## L12 NbRh3
r2SCAN + spin-orbit coupling results
remark: not checked against measurements
square of the Drude plasma energy, (ħω_p)²: 32.7 eV²

## C49 HfSi2
DFT (PBEsol) results
remark: not checked against measurements
(ħω_p,a)²: 17.1 eV²
squared Drude plasma frequency (ħω_p)² along b: 7.05 eV²
squared Drude plasma frequency (ħω_p)² along c: 20.0 eV²

## CaCu5-type SrCu5 (space group P6/mmm)
DFT (PBEsol) results
remark: not checked against measurements
(ħω_p,a)²: 24.4 eV²
squared Drude plasma frequency (ħω_p)² along c: 53.0 eV²

## B2 RhAl
DFT (r2SCAN) results
remark: not checked against measurements
square of the Drude plasma energy, (ħω_p)²: 24.7 eV²

## ZrSi2 (space group Cmcm, no. 63)
DFT (r2SCAN) results
remark: not checked against measurements
(ħω_p,a)²: 16.0 eV²
squared Drude plasma frequency (ħω_p)² along b: 7.01 eV²
squared Drude plasma frequency (ħω_p)² along c: 18.8 eV²

## Hf2PbC (space group P63/mmc)
RPBE results
remark: not checked against measurements
(ħω_p,a)²: 34.9 eV²
squared Drude plasma frequency (ħω_p)² along c: 7.11 eV²

## YNi4B (space group P6/mmm, no. 191)
r2SCAN + spin-orbit coupling results
remark: not checked against measurements
(ħω_p,a)²: 7.85 eV²
squared Drude plasma frequency (ħω_p)² along c: 23.6 eV²

## LuGe2 (space group Cmcm)
DFT (PBEsol) results
remark: not checked against measurements
(ħω_p,a)²: 32.0 eV²
squared Drude plasma frequency (ħω_p)² along b: 20.4 eV²
squared Drude plasma frequency (ħω_p)² along c: 46.1 eV²

## full-Heusler LiIrGa2
DFT (r2SCAN) results
remark: not checked against measurements
square of the Drude plasma energy, (ħω_p)²: 56.8 eV²

## CaNi2P2 (space group I4/mmm)
RPBE results
remark: not checked against measurements
(ħω_p,a)²: 16.9 eV²
squared Drude plasma frequency (ħω_p)² along c: 25.5 eV²

## CaCo2Si2 (space group I4/mmm)
DFT (PBEsol) results
remark: not checked against measurements
(ħω_p,a)²: 13.5 eV²
squared Drude plasma frequency (ħω_p)² along c: 23.2 eV²

## V3B4 (space group Immm, no. 71)
RPBE results
remark: not checked against measurements
(ħω_p,a)²: 25.7 eV²
squared Drude plasma frequency (ħω_p)² along b: 20.8 eV²
squared Drude plasma frequency (ħω_p)² along c: 21.9 eV²

## OsSi (space group Pm-3m, no. 221)
RPBE results
remark: not checked against measurements
square of the Drude plasma energy, (ħω_p)²: 38.4 eV²

## L12 Ag3In
RPBE results
remark: not checked against measurements
square of the Drude plasma energy, (ħω_p)²: 65.5 eV²

## D023 Al3Zr (space group I4/mmm), D023 structure
r2SCAN + spin-orbit coupling results
remark: not checked against measurements
(ħω_p,a)²: 23.5 eV²
squared Drude plasma frequency (ħω_p)² along c: 12.5 eV²

## CaF2-type PtGa2
DFT (r2SCAN) results
remark: not checked against measurements
square of the Drude plasma energy, (ħω_p)²: 71.8 eV²